{"formula": "CrGa", "sg": "P213", "xc": "RPA@PBEsol", "remark": "not the ground state; doubtful: it includes the strain energy of another functional's geometry", "formation enthalpy [eV atom⁻¹]": 0.1}
{"formula": "Co2Ag2Rh3", "sg": "Cm", "xc": "PBEsol", "formation enthalpy [eV atom⁻¹]": 0.2}
{"formula": "Co3Fe5", "sg": "Pmm2", "xc": "HSE06", "formation enthalpy [eV atom⁻¹]": -0.1}
{"formula": "Hf3As4", "sg": "C2/m, #12", "xc": "PBEsol", "formation enthalpy [eV atom⁻¹]": -0.8}
{"formula": "Hf5Pt3", "sg": "P-4m2", "xc": "PBEsol", "formation enthalpy [eV atom⁻¹]": -0.8}
{"formula": "FeRhCo2", "sg": "P4/mmm", "xc": "PBEsol", "formation enthalpy [eV atom⁻¹]": 0.0}
{"formula": "ZnPb4S3Se2", "sg": "I4/mmm", "xc": "r²SCAN+rVV10+SOC", "remark": "doubtful: it includes the strain energy of another functional's geometry", "formation enthalpy [eV atom⁻¹]": -0.6}
{"formula": "Ag2VPO6", "sg": "C2/m, #12", "xc": "vdW-DF-cx", "remark": "doubtful: it includes the strain energy of another functional's geometry", "formation enthalpy [eV atom⁻¹]": -1.8}